Simulation summary

SrBa3 (001) surface (No. 63), 13.7 Å film | r2SCAN meta-GGA | specific surface energy 0.3 J/m^2